## Sn4Si2Se3S5 (P1)
r2SCAN+rVV10 results
bulk modulus: 24 GPa

## Sc3TiN4 (Cmmm)
DFT-r2SCAN results
bulk modulus: 234 GPa

## niobium carbide (P6_3/mmc)
DFT-r2SCAN results
bulk modulus: 305 GPa
observed: NbC (Fm-3m): bulk modulus = 296 GPa

## GaGe2Si4As (I-42m)
DFT-r2SCAN results
bulk modulus: 80 GPa

## Mg4VO5 (P-3m1)
r2SCAN+U results
bulk modulus: 168 GPa

## VReS4 (Pmma)
r2SCAN+rVV10 results
bulk modulus: 57 GPa

## CaFeN (P4/mmm)
DFT-r2SCAN results
bulk modulus: 95 GPa

## RbAuZn (P-3m1)
DFT (LDA) results
bulk modulus: 31 GPa